Computed values

Task: estimate the ωB97M-V//r²SCAN+rVV10 with a CCSD(T) cluster correction result for the etch step (*N)2(*NH)SiF + HF(g) + HF(g) → (*N)2SiF2···*NH2 + HF(g) (HF adding across the Si-N back bond (to *NH), with a second HF as the proton's relay) on β-Si₃N₄(0001) surface with 6.0 NH₂ and 6.0 NH groups per nm² (1.50 nm^2 surface supercell) (remark: not checked against measurements; a proton is already shared or passed in the adsorbed state).
Answer: co-adsorption energy of both molecules before reaction (negative if bound) -1.36 eV

Q: What does r²SCAN+rVV10 give for the etch step (*O)3Si(OH) + HF(g) + NH3(g) → (*O)3SiF + H2O(g) + NH3(g) (HF replacing OH, with NH3 as the proton's relay) on SiO₂ (amorphous, free surface OH: 1.4 nm⁻²) (Si site with initial Si-O bond lengths of 1.62, 1.64, 1.64 and 1.66 Å, cleavage of the 1.62 Å bond, 1.45 nm² surface cell) (remark: not checked against measurements; one patch of a glass that a learned potential made; one site of one small amorphous model; the surface is metastable, as it has a lower form)?
A: The co-adsorption energy of both molecules before reaction (negative if bound) is -2.17 eV.